First-principles data

Task: estimate the PET-OMat-S (machine-learned potential) result for ordered Ge₀.₅Sn₂.₅N₄ in Pm ([001]–[010] shear strain: +4.5%).
Answer: E(ε) − E(0) 2.475 meV/atom and shearing stress 1.370 GPa

Q: What does PBE+D3(BJ) give for the tin platinum sulfide SnPtS₄ in P3m1 ((0001) in-plane biaxial strain of +0.8%) (remark: doubtful)?
A: The harmonic average of the effective mass of holes over crystal directions is 1.212 m₀.

Task: estimate the RPBE result for 4H-silicon carbide in P6₃mc (starting from P63mc structure 2) (remark: doubtful: it includes the strain energy of another functional's geometry).
Answer: E_f -0.22 eV per atom
Experiment gives it a formation enthalpy of -66.6 kJ/mol (4H).

Task: estimate the DFT (PBE) result for In₃SbP₂ in I-4m2.
Answer: min. optical phonon freq. at Γ (imag. as negative) 42.09 1/cm

Q: What does HSE03 give for GeHfO₄ in P321?
A: The theoretical Eg (direct) is 5.446 eV.

Task: estimate the PET-OMat-S (machine-learned potential) result for ordered MgS₀.₆Se₀.₄ in R3m.
Answer: E_f -1.35 eV per atom

Q: What does PBE+U give for the manganese zirconium tin oxide Mn₂ZrSnO₆ in R3?
A: The magnetization M is 0.00 Bohr magnetons per atom.

Task: estimate the PET-OMAD-S (machine-learned potential) result for AgLiClBr in P3m1 ((10-10) in-plane biaxial strain of +3%) (remark: without LO-TO splitting).
Answer: highest phonon wavenumber at q = 0 (without LO–TO splitting) 281 1/cm

Task: estimate the DFT (PBE) result for the indium gallium aluminum nitride InGa₃Al₂N₆ in P-4m2 (-2.25% (110) biaxial strain, out-of-plane dimension fixed).
Answer: average nearest-neighbor distance ⟨dNN⟩ 1.931 Å, distance from indium to the closest atom in its first coordination shell 2.114 Å and maximum distance from In to its first-shell neighbors 2.114 Å

Task: estimate the DFT-LDA result for hexagonal niobium diboride.
Answer: min. optical phonon freq. at Γ (imag. as negative) 440.8 1/cm

Q: What does r²SCAN+rVV10 give for the silver thallium selenide AgTlSe₂ in I-4m2?
A: The E_f is -0.03 eV per atom.

Q: What does DFT (PBEsol) give for the indium copper oxide InCu₇O₄ in C2/m?
A: The theoretical energy gap is 0.28 eV.